1. K3NbO8 in I-42m: r2SCAN+rVV10 crystal elongation from the Wulff construction 1, flatness of the crystal's equilibrium form 1.13, Wulff area ratio A_{hkl}/A_total for the dominant form 59 %, mean surface energy of the equilibrium morphology 0.49 J/m², formation energy of a 5 nm nanoparticle -1.528 eV per atom, particle sphericity from the Wulff construction 0.93
2. Hf2Se in P63/mmc: r²SCAN crystal elongation from the Wulff construction 1, flatness of the crystal's equilibrium form 1.17, Wulff area ratio A_{hkl}/A_total for the dominant form 30 %, mean surface energy of the equilibrium morphology 1.548 J/m², formation energy of a 5 nm nanoparticle -0.675 eV per atom, particle sphericity from the Wulff construction 0.94
3. spinel Al2CdO4 in Fd-3m: r2SCAN+rVV10 (remark: with most of the surface rearranged) crystal elongation from the Wulff construction 1, flatness of the crystal's equilibrium form 1, mean surface energy of the equilibrium morphology 1.595 J/m², formation energy of a 5 nm nanoparticle -2.614 eV per atom, particle sphericity from the Wulff construction 0.95
4. AlY3C3 in Pmma: r2SCAN+D4 crystal elongation from the Wulff construction 1.22, flatness of the crystal's equilibrium form 1.18, Wulff area ratio A_{hkl}/A_total for the dominant form 33 %, mean surface energy of the equilibrium morphology 1.36 J/m², formation energy of a 5 nm nanoparticle -0.321 eV per atom, particle sphericity from the Wulff construction 0.90
5. Sc2W3Si4 in Pnma: r²SCAN crystal elongation from the Wulff construction 1.04, flatness of the crystal's equilibrium form 1.004, Wulff area ratio A_{hkl}/A_total for the dominant form 20 %, mean surface energy of the equilibrium morphology 2.10 J/m², formation energy of a 5 nm nanoparticle -0.345 eV per atom, particle sphericity from the Wulff construction 0.95
6. Ga3PtBa in Cmcm: r2SCAN+rVV10 crystal elongation from the Wulff construction 1.02, flatness of the crystal's equilibrium form 1.042, Wulff area ratio A_{hkl}/A_total for the dominant form 31 %, mean surface energy of the equilibrium morphology 1.02 J/m², formation energy of a 5 nm nanoparticle -0.550 eV per atom, particle sphericity from the Wulff construction 0.95
7. Ta2NiO6 in P-1: r2SCAN+U (remark: with most of the surface rearranged) crystal elongation from the Wulff construction 1.169, flatness of the crystal's equilibrium form 1.06, Wulff area ratio A_{hkl}/A_total for the dominant form 18 %, mean surface energy of the equilibrium morphology 0.92 J/m², formation energy of a 5 nm nanoparticle -2.582 eV per atom, particle sphericity from the Wulff construction 0.92
8. Ga8Cu3Ca3 in Immm: r2SCAN+rVV10 crystal elongation from the Wulff construction 1.04, flatness of the crystal's equilibrium form 1.002, Wulff area ratio A_{hkl}/A_total for the dominant form 33 %, mean surface energy of the equilibrium morphology 1.19 J/m², formation energy of a 5 nm nanoparticle -0.260 eV per atom, particle sphericity from the Wulff construction 0.96
9. Sr5Ga2Bi in I4/mcm: r2SCAN+rVV10 crystal elongation from the Wulff construction 1, flatness of the crystal's equilibrium form 1.171, Wulff area ratio A_{hkl}/A_total for the dominant form 31 %, mean surface energy of the equilibrium morphology 0.66 J/m², formation energy of a 5 nm nanoparticle -0.450 eV per atom, particle sphericity from the Wulff construction 0.97
10. Hf5C4N in Immm: r²SCAN crystal elongation from the Wulff construction 1, flatness of the crystal's equilibrium form 1, mean surface energy of the equilibrium morphology 1.81 J/m², formation energy of a 5 nm nanoparticle -1.095 eV per atom, particle sphericity from the Wulff construction 0.81
11. Fe6CoSi in P4/mmm: r2SCAN+rVV10 crystal elongation from the Wulff construction 1, flatness of the crystal's equilibrium form 1.016, mean surface energy of the equilibrium morphology 2.77 J/m², formation energy of a 5 nm nanoparticle 0.084 eV per atom, particle sphericity from the Wulff construction 0.97
12. Zr7NbC8 in Fm-3m: r²SCAN crystal elongation from the Wulff construction 1, flatness of the crystal's equilibrium form 1, Wulff area ratio A_{hkl}/A_total for the dominant form 100 %, mean surface energy of the equilibrium morphology 1.655 J/m², formation energy of a 5 nm nanoparticle -0.772 eV per atom, particle sphericity from the Wulff construction 0.81
13. Ga2LaLi3 in C2/m: r2SCAN+rVV10 crystal elongation from the Wulff construction 1.11, flatness of the crystal's equilibrium form 1.114, Wulff area ratio A_{hkl}/A_total for the dominant form 18 %, mean surface energy of the equilibrium morphology 0.82 J/m², formation energy of a 5 nm nanoparticle -0.241 eV per atom, particle sphericity from the Wulff construction 0.94
14. BaCdBi2 in I4/mmm: r²SCAN crystal elongation from the Wulff construction 1, flatness of the crystal's equilibrium form 1.004, Wulff area ratio A_{hkl}/A_total for the dominant form 43 %, mean surface energy of the equilibrium morphology 0.44 J/m², formation energy of a 5 nm nanoparticle -0.542 eV per atom, particle sphericity from the Wulff construction 0.94
15. Ba2SiTe2Se2 in P2_1/m: r2SCAN+rVV10 crystal elongation from the Wulff construction 1.02, flatness of the crystal's equilibrium form 1.196, Wulff area ratio A_{hkl}/A_total for the dominant form 37 %, mean surface energy of the equilibrium morphology 0.38 J/m², formation energy of a 5 nm nanoparticle -1.421 eV per atom, particle sphericity from the Wulff construction 0.87
16. CoSc2Si2 in C2/m: r²SCAN crystal elongation from the Wulff construction 1.19, flatness of the crystal's equilibrium form 1.152, Wulff area ratio A_{hkl}/A_total for the dominant form 22 %, mean surface energy of the equilibrium morphology 1.64 J/m², formation energy of a 5 nm nanoparticle -0.605 eV per atom, particle sphericity from the Wulff construction 0.92
17. AuCu3-type Al3U: r²SCAN (remark: with most of the surface rearranged) crystal elongation from the Wulff construction 1, flatness of the crystal's equilibrium form 1, Wulff area ratio A_{hkl}/A_total for the dominant form 58 %, mean surface energy of the equilibrium morphology 1.442 J/m², formation energy of a 5 nm nanoparticle -0.065 eV per atom, particle sphericity from the Wulff construction 0.97
18. chalcopyrite AlCuTe2: r2SCAN+rVV10 crystal elongation from the Wulff construction 1.18, flatness of the crystal's equilibrium form 1, Wulff area ratio A_{hkl}/A_total for the dominant form 44 %, mean surface energy of the equilibrium morphology 0.56 J/m², formation energy of a 5 nm nanoparticle -0.277 eV per atom, particle sphericity from the Wulff construction 0.93
19. Sn2GaAs in I-42d: r2SCAN+rVV10 crystal elongation from the Wulff construction 1.02, flatness of the crystal's equilibrium form 1, mean surface energy of the equilibrium morphology 0.681 J/m², formation energy of a 5 nm nanoparticle 0.092 eV per atom, particle sphericity from the Wulff construction 0.93
20. InNb4Ti in Cmmm: r²SCAN crystal elongation from the Wulff construction 1.04, flatness of the crystal's equilibrium form 1.135, Wulff area ratio A_{hkl}/A_total for the dominant form 35 %, mean surface energy of the equilibrium morphology 2.05 J/m², formation energy of a 5 nm nanoparticle 0.199 eV per atom, particle sphericity from the Wulff construction 0.95
21. ordered Sr0.5Ca0.5O2 in C2/m: r2SCAN+rVV10 crystal elongation from the Wulff construction 1.09, flatness of the crystal's equilibrium form 1.29, Wulff area ratio A_{hkl}/A_total for the dominant form 35 %, mean surface energy of the equilibrium morphology 0.73 J/m², formation energy of a 5 nm nanoparticle -2.068 eV per atom, particle sphericity from the Wulff construction 0.825
22. ordered Sn0.5Ge0.5Te in Pm: r2SCAN+rVV10 crystal elongation from the Wulff construction 1.07
23. Ni3HfP2 in C2/m: r²SCAN crystal elongation from the Wulff construction 1.01, flatness of the crystal's equilibrium form 1.11, Wulff area ratio A_{hkl}/A_total for the dominant form 42 %, mean surface energy of the equilibrium morphology 1.534 J/m², formation energy of a 5 nm nanoparticle -0.696 eV per atom, particle sphericity from the Wulff construction 0.92
24. La2BaTe3 in P-3m1: r2SCAN+rVV10 crystal elongation from the Wulff construction 1.01, flatness of the crystal's equilibrium form 1, mean surface energy of the equilibrium morphology 0.52 J/m², formation energy of a 5 nm nanoparticle -1.741 eV per atom